DFT results

BeIn$_{2}$Te$_{4}$ (I-4)
functional: r2SCAN
heat of formation: -0.46 eV/atom

BaWO$_{3}$F$_{2}$ (Pmmn)
functional: HSE06
heat of formation: -2.84 eV/atom

Ca4Pb3Ti3Ta5O24F3 (P1)
functional: r2SCAN
heat of formation: -3.09 eV/atom

K$_{2}$MgFe(CN)$_{6}$ (P2$_{1}$/c)
functional: r2SCAN
heat of formation: -0.36 eV/atom

NaCaTmS$_{3}$ (Imm2)
functional: r²SCAN+rVV10
heat of formation: -2.25 eV/atom

Ti$_{2}$TlC (P6$_{3}$/mmc)
functional: r2SCAN
heat of formation: -0.68 eV/atom

CaDy3CrMn3B16 (Pm)
functional: r2SCAN
heat of formation: -0.62 eV/atom

K$_{6}$Na$_{6}$WO$_{6}$ (R-3)
functional: r2SCAN
heat of formation: -1.27 eV/atom